Computed values

We ran HSE06 on the Cd_Zn defect in CaRhZn in C2/m (sublattice concentration 1/12) and found that its energy of substitution is 0.36 eV.
When Zn substituting for Pd (4-fold site) in MgLa2Pd3As4 in C222 (1 in 9) is calculated with PBEsol, the N(E) within ~0.4 eV of EF is 0.304 states/eV per atom.
When Mg2Pd3Zn in P4/mmm is calculated with PET-OMat-S (machine-learned potential) (remark: without LO-TO splitting), the highest optical phonon frequency at Γ is 278 cm^-1.
We ran PBE0-1/3 on In2MgS2Te2 in C2 and found that its G_VRH is 15.35 GPa, its Young's modulus (Voigt–Reuss–Hill average) is 39.20 GPa, its max. Γ phonon freq. (computed cell) is 321.3 cm^-1, its Poisson's ratio (Hill) is 0.277, its polycrystalline longitudinal elastic wave velocity vl is 3.349 km/s and its speed of sound (shear waves, polycrystal) is 1.861 km/s.